Q: What does r2SCAN give for B2 CdAg (biaxially strained by +2.25% in the (001) plane, cell otherwise fixed)?
A: The electronic DOS in a window of about ±0.2 eV centered on the Fermi energy is 0.257 states/eV per atom, the mean Fermi speed is 15.50 10⁵ m/s, the strain energy is 9.593 meV per atom and the mean in-plane stress (negative in compression) is 3.622 GPa.

Task: estimate the r2SCAN result for La2MnCuSi4 in Amm2.
Answer: electronic DOS in a window of about ±0.2 eV centered on the Fermi energy 0.416 states/eV per atom, spin polarisation of the electronic states near the Fermi level -45.02 % and maximum atom-resolved spin moment 2.783 μB

Task: estimate the r2SCAN result for Ni3Fe4Pt in #5.
Answer: electronic DOS in a window of about ±0.2 eV centered on the Fermi energy 0.764 states/eV per atom, spin polarisation of the electronic states near the Fermi level -64.66 % and maximum atom-resolved spin moment 3.066 μB

Task: estimate the MS2 result for AuAlB4 in #191.
Answer: electronic DOS in a window of about ±0.2 eV centered on the Fermi energy 0.125 states/eV per atom

Q: What does AM05 give for Ni3CuSr2P4 in #115?
A: The electronic DOS in a window of about ±0.2 eV centered on the Fermi energy is 0.466 states/eV per atom.

Q: What does PBEsol give for LiAg9 in #83?
A: The electronic DOS in a window of about ±0.2 eV centered on the Fermi energy is 0.265 states/eV per atom.

Task: estimate the r²SCAN+SOC result for NiPt2Fe in #123 (-1.5% equibiaxial strain in (001)).
Answer: electronic DOS in a window of about ±0.2 eV centered on the Fermi energy 0.595 states/eV per atom, maximum atom-resolved spin moment 3.417 μB and maximum absolute m_orb over all atomic sites 0.064 μB

Task: estimate the LDA result for CuHfSi in #194.
Answer: electronic DOS in a window of about ±0.2 eV centered on the Fermi energy 0.325 states/eV per atom

Task: estimate the PBEsol result for W7Hf2 in #164 (biaxially strained by -3% in the (0001) plane, cell otherwise fixed).
Answer: electronic DOS in a window of about ±0.2 eV centered on the Fermi energy 0.527 states/eV per atom, strain energy 59.56 meV per atom and mean in-plane stress (negative in compression) -20.56 GPa

Q: What does PBEsol give for Ni5GaP in P4/mmm (+1.6% biaxial strain in the (100) plane, other dimensions held)?
A: The electronic DOS in a window of about ±0.2 eV centered on the Fermi energy is 0.192 states/eV per atom, the strain energy is 8.066 meV per atom and the mean in-plane stress (negative in compression) is 6.917 GPa.

Task: estimate the PBEsol result for CoAl (cobalt monoaluminide) in #198.
Answer: electronic DOS in a window of about ±0.2 eV centered on the Fermi energy 0.785 states/eV per atom

Task: estimate the LAK result for Pt2NbLi in #123.
Answer: electronic DOS in a window of about ±0.2 eV centered on the Fermi energy 0.600 states/eV per atom

Task: estimate the r²SCAN+SOC result for B2 iron monosilicide.
Answer: electronic DOS in a window of about ±0.2 eV centered on the Fermi energy 0.331 states/eV per atom

Task: estimate the LAK result for WNbCN in #6 (-1.5% equibiaxial strain in (001)).
Answer: electronic DOS in a window of about ±0.2 eV centered on the Fermi energy 0.275 states/eV per atom

Q: What does PBEsol give for Pd3Co5 in #25?
A: The electronic DOS in a window of about ±0.2 eV centered on the Fermi energy is 1.045 states/eV per atom, the spin polarisation of the electronic states near the Fermi level is -73.05 % and the maximum atom-resolved spin moment is 1.845 μB.

Q: What does PBEsol give for Rh2MnMg in #225 (remark: not the ground state)?
A: The electronic DOS in a window of about ±0.2 eV centered on the Fermi energy is 1.071 states/eV per atom, the mean Fermi speed is 2.293 10⁵ m/s, the spin polarisation of the electronic states near the Fermi level is 60.74 %, the G_VRH is 64.51 GPa, the Young's modulus (Voigt–Reuss–Hill average) is 170.5 GPa and the elastic modulus C11 is 199.6 GPa.